{"compound": "Si0.5Ge0.5(100)-(2×1), with one H on each dimer atom, then modified (added O: 6.5 per nm²)", "system": "recoil ejection of SiO from the surface, kick along the outward normal to the group SiO as a whole with ligands that it shared with its neighbours, which has 1 Si-Ge, 2 Si-O and 1 O-Si bonds to the surface and whose Si lies 2.45 Å below the highest atom, 1.22 nm² cell at 0 K", "method": "r2SCAN", "length of the Si-Ge bond anchoring it to the surface prior to recoil [Å]": 2.31, "mean length of its Si–O bonds with the surface prior to the kick [Å]": 1.63, "length of the O-Si bond anchoring it to the surface prior to recoil [Å]": 1.63, "Si-O bond length within the group before the kick [Å]": 1.62, "initial net Bader charge of the group [e]": 0.96, "mean Bader charge ⟨q_O⟩ of its bonding partners before the recoil [e]": -1.63}
{"compound": "Cl diffusion into the Si-terminated (112) surface of tetragonal WSi₂", "system": "1.2 Cl atoms/nm², from the most stable surface site to the most stable site 2.15–4.3 Å below the surface", "method": "r2SCAN+rVV10 on rescaled rev-vdW-DF2 geometries", "remark": "not checked against measurements; the saddle leads to a state with a displaced host atom", "overall energy barrier without zero-point correction [eV]": 10.76}